With r2SCAN+rVV10, we obtain for one H2O molecule in a-HfAl2O5 (solute at rest in its lowest-energy site in one amorphous cell, centred 1.98 Å from the nearest atom of the solute-free host, minimum solute–host separation r(H–O) = 1.50 Å) (remark: a learned potential made the glass; for the intact gas, which may also react with the glass) a 7th largest harmonic wavenumber of the guest species with the host immobilized of 480 cm-1, a 8th largest harmonic wavenumber of the guest species with the host immobilized of 370 cm-1 and a 9th largest harmonic wavenumber of the guest species with the host immobilized of 180 cm-1. With DFT (LDA), we obtain for wurtzite-structure AlN with 4.17% of its cation sites occupied by In (cell relaxed to zero stress, single Al46In2N48 SQS, all units switched together via the layered hexagonal phase) (remark: not checked against measurements) a barrier height for polarization switching of 217.3 meV per formula unit, a total energy change on polarization reversal with the dopant configuration frozen of 0.0 meV per formula unit and a half of the polarisation reversal 2P_s along the c-axis of 135.1 μC cm⁻². With r2SCAN+rVV10, we obtain for AlCl3 adsorbed on GaN(10-10), with one NH2 on each top Ga and one H on each top N (coverage 1.01 per nm², intact) (remark: not checked against measurements) an adsorption energy E_ads, with ½ E(Al2Cl6) as the adsorbate reference of -2.11 eV. Calculations on the gas-phase reaction W(CF3)Cl5 → WCl5 + CF3 with a collision-limit estimate on ωB97M-V//PBE0-D3(BJ) (remark: not checked against measurements; spin-orbit coupling is treated only roughly; at the collision or kT/h limit) yield an upper-limit estimate of log10(k∞ / s⁻¹) at T = 400 °C of 13.1. Calculations on the complex formed by Hf replacing Al and H in an interstitial position (Hf_Al–H_i) in sapphire (aluminum(III) oxide) (charge -2, C1 symmetry, local vibrational mode: the highest of 3, an asymmetric Al-H-Hf stretch) with HSE06 at r2SCAN's lattice yield a harmonic wavenumber of 1843 cm-1. With r2SCAN+rVV10, we obtain for one Li atom on free-standing pristine monolayer GaS (where it lands) a q_Bader(Li) of 0.92 e and a minimum Li–S distance of 2.44 Å. With HSE06 on r2SCAN+rVV10 geometries, we obtain for wurtzite AlN alloyed with La at 8.33% of cation sites, where La-containing and La-free basal cation planes alternate (mechanically free, Al44La4N48 cell, lowest of the unconstrained pathways found for reversing the polarization of 48 formula units) a theoretical energy band gap (at the transition state) of 4.05 eV. Calculations on thermal ALD of TiAl on Al-terminated γ-TiAl(110) from Ti(N(CH3)2)4, then Al(CH3)3 (doses: 10 Pa for 2 s then 100 Pa for 10 s, with 5 s purges) with a mean-field microkinetic model on RPBE//rev-vdW-DF2 (worse than guessing on published processes) (remark: this model missed its lab check; the model has no sink for the precursor's carbon, so any that stays limits growth; saturation is unsure, as dense layers rebuild the surface; no growth of TiAl, with solid C favoured; that may be false, as this functional puts deposition too far uphill; the co-reactant alone keeps depositing its own metal; not yet steady) yield a net growth per cycle (GPC) of Al at 300 °C of 0.30 atoms/nm² and a net growth per cycle (GPC) of Ti at 300 °C of 0.00 atoms/nm². With PBEsol ΔSCF on r2SCAN+rVV10 geometries, we obtain for a surface Si atom (bonded to 4 N, and to F of the adsorbate; 1.8 Å below the adsorbate-free surface's top heavy atom) beside reacted XeF2 (split into Xe (with no bond to the surface) and 2 × F (on Si)) on a-Si3N4 surface at coverages of 4.3 nm⁻² for NH2 and 4.3 nm⁻² for NH (adsorbed at an areal density of 0.86/nm²) (remark: its lab check passed, but had no case like this; one small patch, and a learned potential made the glass; the surface is metastable, as it has a lower form; other products may be lower) a Si 2p3/2 BE (vs. E_vac of the adsorbate-free surface, one-point calibration to experiment) of 105.39 eV and a XPS chemical shift of Si 2p3/2 from the substrate component of 0.28 eV. With ωB97M-V/SMD//B3LYP-D4 with no outer waters and a literature proton hydration energy, we obtain for the loss of H⁺ from [WO2(C3H2O4)(OH)(H2O)]⁻ to give [WO2(C3H2O4)(OH)2]²⁻ in aqueous solution (ligand, in any protonation state: malonate) (remark: this method missed its lab check; the method's mean absolute error on like measurements is 4.1 log units) an ionisation constant pKa at 25 °C of 4.1 and a standard Gibbs free energy of reaction at 25 °C of 23.4 kJ mol⁻¹. Calculations on an O vacancy (V_O) in ordered Hf0.5Zr0.5O2 (Pc) (polar orthorhombic phase, Hf and Zr in alternate (001) planes, charge -2, on the O site with 2 Hf at 2.13 to 2.25 Å and 2 Zr at 2.13 to 2.26 Å, atom: Zr with 6 O at 2.09 to 2.51 Å, 2.0 Å from the defect) with HSE06 ΔSCF on r2SCAN geometries (remark: such values missed their lab check, which had only other elements; less sure, as charge may have moved towards the hole) yield a Zr 3d core-level binding energy shift from the defect-free crystal of -3.02 eV. With r2SCAN ΔSCF on r2SCAN+rVV10 geometries, we obtain for a C atom (in C9H24HfN3; bonded to 2 H, N and C; one of 3 alike) of the adsorbed product of the step Hf(NEtMe)4 → Hf(NEtMe)3* + NEtMe* on bare, unpassivated (-111) surface of the monoclinic polymorph of HfO2 (adsorbed at an areal density of 0.76/nm²) (remark: not checked against measurements; the product may have lower forms) a C 1s chemical shift referenced to the carbon atom bonded to 2 H, N and C in the free tetrakis(ethylmethylamido)hafnium molecule of 0.17 eV, an initial-state part of the C 1s shift (relative to C bonded to 2 H, N and C in gaseous Hf(NEtMe)4) of 1.11 eV and a final-state (screening) part of the C 1s shift (relative to C bonded to 2 H, N and C in gaseous Hf(NEtMe)4) of -0.94 eV. With PBE0-D3(BJ)/SMD//B3LYP-D4 with 12 explicit outer waters, we obtain for the aqueous equilibrium [Fe(H2O)6]³⁺ + C2O4²⁻ ⇌ [Fe(C2O4)(H2O)4]⁺ + 2 H2O (ligand, in any protonation state: oxalate) (remark: the same calculation in ωB97M-V/SMD missed its lab check; the method's mean absolute error on like measurements is 2.2 log units) a binding constant expressed as log10 K at 25 °C of 11.2. Calculations on dissociative electron attachment to gas-phase NbO2F yielding F⁻ and NbO2 with r2SCAN-D4//ωB97X-D3(BJ) (remark: not checked against measurements) yield a 0 K thermochemical threshold energy of 2.79 eV. With rev-vdW-DF2, we obtain for AlH(CH3)* → Al(CH3)* + H* on Al/Ir-terminated IrAl(110) (remark: this method missed its lab check; a bond is so stretched that an adsorbate may be little more than its pieces) a forward activation barrier from the adsorbed reactant of 0.15 eV. With DFT-r2SCAN, we obtain for the hcp Ru(0001) / Sc-terminated C15 Al2Sc(111) junction (listed from the bottom up, matched at 4:1 surface cells, strained by up to 0.6%, close-packed rows parallel) (remark: this method missed its lab check; an idealized interface) an adhesion work of Al2Sc atop Ru of 4.12 J/m2. Calculations on the isolated neutral Ti–Hf diatomic system (energetically most favorable electronic state identified) with scalar-relativistic r2SCAN yield an energy of the second-lowest electron configuration found relative to the lowest at r = 1.5 Å of 0.45 eV and an energy of the second-lowest electron configuration found relative to the lowest at r = 1.6 Å of 0.28 eV. Calculations on a Si interstitial (Si_i) in zinc-blende Si0.5Ge0.5 (an ordered alloy, charge 0, atom: Si with 4 Si at 2.35 to 2.49 Å and 1 Ge at 2.56 Å, part of the defect) with DFT-r2SCAN (remark: leaves out electrons in basins with no nucleus) yield a ground-state partial charge on silicon from Bader analysis of -0.16 e and a defect-induced change in the Bader charge on silicon of -0.51 e. Calculations on a Ga atom (bonded to 4 O at 1.82 to 1.92 Å) in amorphous In-Ga oxide (In:Ga = 1:1) (defect-free, quenched sample 2) with LAK on r2SCAN geometries (remark: such values missed their lab check; a learned potential made the glass) yield a ⁷¹Ga QCC (C_Q) of 18.2 MHz. Calculations on monoclinic (P21/c) HfO2 with Co on 9.38% of the cation sites and compensating vacancies on 4.69% of the O sites (stress-free, one quasi-random Hf29Co3O61 cell) with r2SCAN+rVV10 yield an average low-frequency dielectric constant at constant strain of 16.4, a lowest principal static dielectric constant at constant strain of 14.4, an intermediate principal static dielectric constant at constant strain of 17.0 and a highest principal static k value at fixed strain of 17.7. With r2SCAN on PBEsol geometries, we obtain for a-W65P35 (liquid-quenched) (remark: a learned potential made the glass) an approximate fractional W character of the projected DOS at εF of 95 % and an approximate fractional P character of the projected DOS at εF of 5 %. With ωB97M-V//ωB97X-D3(BJ), we obtain for the gas-phase dissociation nBuSH⁺ → CH3CH2CH2CHSH⁺ + H (parent molecule: 1-butanethiol) (remark: not checked against measurements) a reaction energy for dissociation at 0 K of 1.65 eV. With HISS, we obtain for Au on Si's site in 4H-SiC (P63mc) (on the hexagonal site of Si, net spin 2 μB at charge -1 and 1 μB at charge -2) (remark: such values missed their lab check) a photon energy of vertical emission on electron capture at charge -1, if radiative of 0.95 eV, a vertical optical transition energy for electron ionization at q = -2 of 1.54 eV, a vertical luminescence energy for valence-band hole capture, initial defect charge -2 of 2.14 eV and a vertical excitation energy from the VBM to the defect level, initial charge state -1 of 2.73 eV. Calculations on interstitial O in zinc-blende BP (F-43m) (neutral) with DFT-r2SCAN (remark: rough, as an atom is too loosely held to be harmonic) yield a bond-stretching force constant k between O and its nearest B neighbor of 27.1 eV/Å², a bond-stretching force constant k between O and its nearest P neighbor of 37.1 eV/Å², a radial O–P force constant kr (2nd closest neighbouring P atom) of 4.2 eV/Å², a radial O–B force constant kr (2nd closest neighbouring B atom) of 4.1 eV/Å² and a k_stretch(O–P) for the 3rd nearest P of 4.0 eV/Å².